DFT results

We ran r2SCAN+rVV10 on Y6Sb2AsTe3 [C2/m] and found that its ω_p is 3.05 eV, its r.m.s. Fermi speed is 5.30 ×10⁵ m/s, its product of electrical resistivity ρ and carrier mean free path λ is 29.9 ×10⁻¹⁶ Ω m², its minimum plasma frequency is 2.66 eV, its ω_p,max is 3.42 eV and its resistivity–mean free path product along the best axis is 24.3 ×10⁻¹⁶ Ω m².
We ran DFT-r2SCAN on ScAuSi [P63mc] and found that its average volume of scandium atoms by Bader partitioning is 10.9 Å³, its average volume of gold atoms by Bader partitioning is 25.0 Å³ and its average volume of silicon atoms by Bader partitioning is 17.5 Å³.
We ran DFT-r2SCAN on eta-Zn3Ti3O and found that its free-carrier plasma energy without interband screening is 2.13 eV, its α_s (opaque sample) is 46 %, its VLT (10 nm film) is 27 % and its average interband ε₂ between 800 and 2500 nm is 36.
We ran DFT-r2SCAN on Sc6PTe3Se2 [C2/m] and found that its d_NN(Sc–P) is 2.54 Å, its d_NN(Sc–Se) is 2.76 Å and its d_NN(Sc–Te) is 2.93 Å.
We ran r2SCAN+U on NiTlAtO6 [P312, #149] and found that its real part of the dielectric function at 633 nm is 5.9 and its optical dielectric constant (imaginary part, 633 nm) is 2.9.
We ran DFT-r2SCAN on Sc2MnSe4 [Fd-3m, #227] and found that its incompressibility is 64 GPa.
We ran DFT-r2SCAN on Mo6TbS8 [R-3, #148] and found that its ε_2 at 3 eV excluding the intraband (Drude) term is 14 and its ε_2 at 5 eV excluding the intraband (Drude) term is 12.
We ran DFT-r2SCAN on Mg3Au2Zn2 [Cmmm] and found that its worst-axis ρ_0λ is 14.6 ×10⁻¹⁶ Ω m².
We ran DFT-r2SCAN on CuYOS [P4/nmm, #129] and found that its mean net atomic charge of Y from Bader analysis is 2.17 e, its mean net atomic charge of Cu from Bader analysis is 0.42 e, its mean net atomic charge of O from Bader analysis is -1.41 e and its mean net atomic charge of S from Bader analysis is -1.18 e.
When Cu3TeS4 [Pmn2_1, #31] is calculated with DFT-r2SCAN, the free-carrier plasma energy without interband screening is 1.89 eV, the minimum Drude plasma frequency over polarization directions is 1.60 eV, the energy of the lowest plasmon mode is 8.22 eV, the α_s (opaque sample) is 58 %, the VLT (10 nm film) is 34 % and the bandwidth of hyperbolic dispersion is 0.00 eV.
We ran DFT-r2SCAN on Ba2CrHO3 [Immm] and found that its m_e* (DOS) is 3.9 m_0, its effective density of states at the conduction band edge at 300 K is 1.9e+20 cm⁻³, its energy separation to the next conduction band of the same spin is 1.63 eV, its hole effective mass is 4.5 m_0, its DOS effective mass m*_DOS (holes) is 4.0 m_0 and its valence band effective density of states N_v at 300 K is 2e+20 cm⁻³.
When La8CoIrPt2 [P2/m] is calculated with DFT-r2SCAN, the ΔH_f is -0.58 eV per atom.